Calculated properties

[r2SCAN with semicore states] amorphous Ga-Zn oxide (Ga:Zn = 1:2), O atom (bonded to 3 Zn at 1.86 to 1.91 Å), defect-free, quenched sample 6 (remark: such values missed their lab check; a learned potential made the glass): C_Q (e²qQ/h) of ¹⁷O = 4.06 MHz
[HISS] α-Al2O3 (R-3c), Y on Al's site next to a vacancy of O, net spin 1 μB at charge +1 and 0 μB at charge 0: mass-weighted atomic displacement between the relaxed +1 and 0 charge states = 1.62 amu^½ Å, largest shift in atomic position between the relaxed +1 and 0 charge states = 0.18 Å
[PBEsol ΔSCF on r2SCAN+rVV10 geometries] cubic (zinc-blende) ZnS(110) with a 1:1 H2S:top-layer Zn ratio, one third of the H2S split to SH + H, surface Zn atom (bonded to 3 S, and to S of the adsorbate; 2.1 Å below the adsorbate-free surface's top heavy atom) beside reacted EtSH (bonded to the surface, from which H2S came loose), coverage = 0.82/nm2 (remark: its lab check passed, but had no case like this; the surface is metastable, as it has a lower form; other products may be lower): ΔE_B(Zn 2p3/2) relative to the substrate line = -0.05 eV
[r2SCAN+rVV10] adsorbate-free W(110), C atom (bonded to H and 2 C, and to W of the surface) of intact adsorbed HfCp(NMe2)3, coverage = 0.88/nm2 (remark: partly dissociated, with a bond stretched by over 18%): interatomic distance between bonded C and H atoms = 1.08 Å, shortest C–C bond length = 1.49 Å, upper end of the C–C bond-length range = 1.51 Å, adsorbate–substrate bond distance d(C–W) = 2.26 Å, vertical distance above the highest heavy atom of the adsorbate-free surface = 2.1 Å
[r2SCAN on HSE06 geometries] cassiterite (tin dioxide), substitutional Tc impurity at the Sn site, charge +1, spin 1, about C2h symmetry, nucleus: O with 1 Tc at 1.95 Å and 2 Sn at 2.14 Å, 1.95 Å from the atom with the most spin, mean of 2 alike: C_Q(¹⁷O) = 3.26 MHz, ∫(ρ↑ − ρ↓) dV over the atom's Voronoi cell = 0.006 electrons
[DD-PBE0 on HSE06 geometries] 4H-silicon carbide, S–O complex (S_C–O_C), 4H polytype, charge +1, spin 1/2, on the hexagonal site of C and the hexagonal site of C, about C1 symmetry, nucleus: O with 3 Si at 1.77 to 1.87 Å, part of the defect, 1.81 Å from the atom with the most spin (remark: probably depends on the cell's size; sensitive to the k-mesh): ¹⁷O hyperfine coupling (A_xx + A_yy + A_zz)/3 = -92.6 MHz, A_dip(¹⁷O) (A∥ = A_iso + 2A_dip) = -1.47 MHz, C_Q(¹⁷O) = 6.52 MHz, ∫(ρ↑ − ρ↓) dV over the atom's Voronoi cell = 0.025 electrons
[HSE06 (relaxed in HSE06)] F interstitial defect in a low-density amorphous InGaZnO4 network (5.24 g cm⁻³), site-averaged (remark: a learned potential made the glass; not checked against measurements; a lower hop is often missed; one hop doesn't show how mobile it is): minimum single-hop activation energy for F migration, q = -1 = 0.91 eV
[r2SCAN+rVV10] (110) surface of silicon with one H atop every top-layer Si atom, etch step (*Si)(*SiH)2SiBr + Br(g) → (*SiH)2SiBr2 + *Si• (Br• breaking the Si-Si back bond), periodic surface cell, 1.25 nm² in area (remark: this method missed its lab check on barriers; a barrierless path may exist; a lower path may exist; semilocal DFT tends to lower or remove radicals' barriers; the etchant has already bound at the start; the saddle covers only part of the step; the saddle may be that of another motion): reverse activation energy = 0.71 eV
[transition-state theory on RPBE with r2SCAN+rVV10's prefactor] a single Rh adatom at an A step (with a square microfacet) of Os(0001) (remark: the same calculation in r2SCAN+rVV10 missed its lab check on barriers): single-path rate of terrace migration by hopping at 25 °C = 2500 s⁻¹, single-path rate of terrace migration by hopping at 100 °C = 180000 s⁻¹, single-path rate of terrace migration by hopping at 250 °C = 2.2e+07 s⁻¹, single-path rate of terrace migration by hopping at 400 °C = 3.3e+08 s⁻¹
[transition-state theory with Eckart tunneling on ωB97M-V//ωB97X-D3(BJ)] gas-phase protolysis TaH(NH2)2Cp2 + NH3 → Ta(NH2)3Cp2 + H2 (remark: this method missed its lab check on rates): log10 of the reaction efficiency k/k_coll at 100 °C in the high-pressure limit = -17.6, log10 of the reaction efficiency k/k_coll at 200 °C in the high-pressure limit = -14.9, log10 of the reaction efficiency k/k_coll at 300 °C in the high-pressure limit = -13.0, log10 of the reaction efficiency k/k_coll at 400 °C in the high-pressure limit = -11.7
[PBEsol ΔSCF on r2SCAN+rVV10 geometries] hydroxylated monoclinic HfO2(-111) surface (2.3 terminal OH/nm², 2.3 bridging OH/nm²), surface Hf atom (bonded to 6 O, and to Si of the adsorbate; 1.8 Å below the adsorbate-free surface's top heavy atom) beside intact adsorbed SiF2, coverage = 0.76/nm2 (remark: its lab check passed, but had no case like this; its calibration, in a metal, may not carry over; less sure for a transition metal in a compound): Hf 4f7/2 BE (vs. E_vac of the adsorbate-free surface, one-point calibration to experiment) = 20.85 eV
[r2SCAN on HSE06 geometries] diamond-cubic germanium, S–C complex (S_Ge–C_Ge), at the measured lattice, charge +1, spin 1/2, about C3v symmetry, nucleus: Ge with 1 C at 2.00 Å and 3 Ge at 2.46 to 2.50 Å, 2.0 Å from the atom with the most spin, mean of 3 alike (remark: the isotropic part lacks core polarization): isotropic ⁷³Ge hyperfine constant = 8.74 MHz, anisotropic ⁷³Ge hyperfine coupling constant b (A∥ = a + 2b) = -0.66 MHz
[PBE0-D3(BJ)/SMD//B3LYP-D4] scission by HF(aq) with H3PO4(aq) of the Si–N bond in the Si(NHSiH3)(NH2)2-NH2 cluster model of SiN_x, extra explicit H2O: 3, etchant: 1 mol/L, preassociated, mechanism: associative (remark: this method missed its lab check; in ωB97M-V/SMD it lies below a neighboring minimum, so is no barrier from that side): free energy of the third activated complex (H transfer) relative to the sum of the individual reactant free energies at 25 °C = -89.4 kJ/mol
[r²SCAN] cubic gallium arsenide, substitutional Na impurity at the Ga site, net magnetization 0 μB (q = 0), 1 μB (q = -1) (remark: the spin is unsure; may be a broken-symmetry spin state; depends on the cell's size; such values missed their lab check): effective vibrational energy ħΩ of the charge 0 state along the 0/-1 configuration coordinate = 5 meV, lattice relaxation energy in charge state -1, starting from the relaxed structure of charge state 0 = 0.08 eV, Huang–Rhys S of the final charge state -1 after a vertical transition at the geometry of charge state 0 = 7.7, effective vibrational energy ħΩ of the charge -1 state along the 0/-1 configuration coordinate = 9 meV, spectral width of the emission at T = 0 K (e⁻ capture, initial q = 0) = 0.06 eV
[r²SCAN] TiSi (titanium monosilicide) (Pnma, #62), substitutional Os impurity at the Si site, element-rich limits at μ_i = μ_i(pure element) or where a vacancy formation energy reaches zero, other compounds neglected (remark: not checked against measurements): solution energy of Os under Ti-rich conditions, relative to bulk Os = 0.10 eV, solution energy of Os under Si-rich conditions, relative to bulk Os = 1.71 eV
[DD-RSH-CAM] ordered AlSb0.125As0.875 (F-43m, #216), substitutional Fe impurity at the Al site, ordered-alloy host, Wyckoff position 16e, coordinated by 3 As and 1 Sb (mean bond length 2.49 Å): nearest-neighbour distance d_NN of Fe (neighbour: As), charge 0 = 2.48 Å, off-center distance of the Fe dopant, charge state 0 = 0.11 Å, nearest-neighbour distance d_NN of Fe (neighbour: As), charge -1 = 2.51 Å, off-center distance of the Fe dopant, charge state -1 = 0.11 Å
[r2SCAN on HSE06 geometries] 2H-aluminum nitride, C–B complex (C_N–B_Al), charge +2, spin 1/2, about Cs symmetry, nucleus: Al with 4 N at 1.88 to 1.93 Å, 4.97 Å from the atom with the most spin, mean of 2 alike (remark: the isotropic part lacks core polarization): isotropic ²⁷Al HFCC = 5.03 MHz, axial part b of the aluminum-27 hyperfine interaction (A∥ = A_iso + 2b) = 0.61 MHz
[r²SCAN] MoN (molybdenum mononitride) (Pnma, #62), Sn diffusing interstitially, a > c > b: Q_B(Sn, TS) from Bader charge analysis = 0.73 e, m_Sn at the TS = 0 Bohr magnetons, saddle-point relaxation volume = 31.8 Å3, minimum Sn-N distance at the transition state = 1.96 Å, minimum Sn-Mo distance at the transition state = 2.38 Å
[PBEsol] B1-MgO/B1-ZnO (001) superlattice, 1/1 cation monolayers per period, no external stress, P4/mmm phase, a ≤ b in pseudocubic notation (remark: the same calculation in PBEsol on the r2SCAN+rVV10 structure missed its lab check): high-frequency dielectric constant along a = 4.27, bb component of the electronic dielectric tensor = 4.27, ε^∞_cc = 4.28
[HSE06] cubic Y2O3 (Ia-3), F on O's site next to Hf on Y's site, in its lowest form at each charge (remark: the pair may not be bound; not checked against measurements): ΔV_rel (q = +2, E_F = E_V) = -4.8 Å3, ΔV_rel (q = +2, E_F = E_C) = 4.5 Å3, lowest (most negative or least positive) strain derivative of the formation energy among defect orientations, (001) biaxial tension, charge state +2, Fermi level at the valence band maximum = 35 meV/%, largest (most positive) strain derivative of the formation energy among defect orientations, (001) biaxial tension, charge state +2, Fermi level at the valence band maximum = 55 meV/%, strain derivative of the defect formation energy for uniaxial stress along [110] (tensile strain positive), charge state +2, E_F at the VBM, minimum over defect orientations = 7 meV/%, max. dE_f/dε over orientations (uniaxial stress ∥ [110], tensile ε > 0, q = +2, E_F = E_VBM) = 22 meV/%
[TASK] O vacancy with added H near the amorphous SiO2/amorphous InGaZnO4 interface, within non-crystalline SiO2, 5.6 Å from interface no. 2 (remark: one site in one model; the passivant doesn't stay bonded at the defect; the same calculation in HSE06 missed its lab check): (+3/+1) charge transition level above the a-InGaZnO4 VBM = 0.76 eV
[PBE0-D3(BJ)//ωB97X-D3(BJ)] reaction of W(OH)3Br2 with H2O to form W(OH)4Br and HBr in the gas phase (remark: the same calculation in ωB97M-V missed its lab check on activation energies; strong spin-orbit coupling is left out): H(TS) − H(separated reactants) at 298 K, doublet path, step 1 of 2 = -20.5 kJ/mol
[transition-state theory on PBE0-D3(BJ) on r2SCAN+rVV10 geometries] amorphous CaMgSi2O6, one H2O molecule (remark: not checked against measurements; a learned potential made the glass; may hold only below about 10^-7 Pa; for the intact gas, which may also react with the glass; uncertain by an order of magnitude or more; a real film may be far more permeable; in some cells the gas reacts beyond the saddle, or a lower path may be missing, or one of the path's saddles is unconfirmed, so the barrier may be too low): dilute-gas permeability at 25 °C (log10 of the value in mol/(m s Pa), median of 5 cells) = -24.0
[PBEsol] Ar-segregated Mo(001)/TiN(001) coincidence interface, area per solute 0.79 nm², supercell with 8:9 surface cells, rotation angle 45°, in-plane strains in TiN of -0.7% and -0.7% (remark: the same calculation in r2SCAN missed its lab check; an idealized interface, with no sites tried inside the TiN; a lower, rearranged form isn't counted): change in ideal work of separation per segregant atom, Rice-Wang thermodynamic model, segregant on the Mo fracture surface (negative if embrittling) = -4.84 eV
[optB88-vdW//rev-vdW-DF2] decomposition of the IrF adsorbate to Ir and F adatoms on iridium (100) (remark: the same calculation in rev-vdW-DF2 missed its lab check): activation energy from the adsorbed reactant = 1.36 eV
[LAK on r2SCAN geometries] amorphous oxide with a metal composition of In:Ga:Zn = 2:1:2, O atom (bonded to 2 Ga and 2 Zn; 3.24 Å from the defect) at an O vacancy holding two H (charge +2; as one H on metal and a hydroxyl; the missing O was bonded to 3 In and 1 Zn; nearest metals Zn at 1.9 Å, In at 2.1 Å, In at 2.2 Å, Ga at 3.7 Å and In at 3.8 Å) (remark: such values missed their lab check; a learned potential made the glass): C_Q (e²qQ/h) of ¹⁷O = 3.93 MHz
[optB88-vdW on rev-vdW-DF2 geometries] bare TiN(100), ordered monolayer of the thiol C7H8S (R-SH → RS* + ½ H2, R = benzyl), 4.48 molecules per nm², 2 per cell (remark: not checked against measurements): grafting energy per molecule from the vapour onto the ungrafted surface (favourable when negative) = -1.74 eV
[LAK + Landauer transport] Cl substituting for Al at the Σ3 (112)[1-10] symmetric tilt grain boundary in L12 Al3Sc, 0.61 solute atoms per nm² (remark: the same calculation in r2SCAN missed its lab check on pure metals' clean boundaries; may not be converged): additional specific resistance due to the solute = 0.15 fΩ m², AR = 1.92 fΩ m², mean electron reflectivity = 51.9 %, Landauer G/A = 0.2698 ×10¹⁵ S/m²
[r²SCAN] rock-salt magnesium oxide, N–F complex (N_O–F_O), charge 0, atom: N with 6 Mg at 2.04 to 2.08 Å, part of the defect: ground-state Bader charge of N = -2.30 e
[RPBE] Si2N2O (Cmc21), sinoite structure, axes c < b < a, in shear on (100) along [001], other stresses relaxed: shear stress (true) at 21% applied shear strain = 12.7 GPa, shear stress (true) at 24.5% applied shear strain = 14.7 GPa, shear stress (true) at 28% applied shear strain = 16.5 GPa, shear stress (true) at 31.5% applied shear strain = 17.6 GPa, shear stress (true) at 32.4% applied shear strain = 17.7 GPa, shear stress (true) at 33.2% applied shear strain = 17.6 GPa
[HSE06] cubic BAs (F-43m), Bi on B's site, net spin 1 μB at charge +1 and 0 μB at charge 0: (+1/0) defect level above the top of the valence band = 1.08 eV, donor ionization energy (+1/0) = 0.75 eV
[PBEsol + Landauer transport] Ni at the Σ27 (115)[1-10] symmetric tilt grain boundary in fcc Cu, substituting for Cu, 3.01 solute atoms per nm² (remark: the same calculation in r2SCAN missed its lab check on pure metals' clean boundaries; may depend on the cell's size; the solute hardly binds there; the solute's site lies off the boundary plane; may not be converged; the boundary changed form in its last relaxation): additional specific resistance due to the solute = 0.029 fΩ m², AR = 0.150 fΩ m², mean electron reflectivity = 14.6 %, Landauer G/A = 0.9682 ×10¹⁵ S/m²